tetragonal bismuth oxyselenide (Bi2O2Se) [I4/mmm, no. 139] by r2SCAN → calculated VBM–CBM gap 0.84 eV
trigonal MoTeSe [P-3m1, no. 164] by HSE06 → calculated VBM–CBM gap 0.94 eV
NaCaBe2(BO3)2F [Cc] by r²SCANh → calculated VBM–CBM gap 6.75 eV
rocksalt strontia [Fm-3m, no. 225] by an optimally tuned hybrid with spin-orbit coupling → calculated VBM–CBM gap 5.73 eV; vs lab value: band gap = 5.8 eV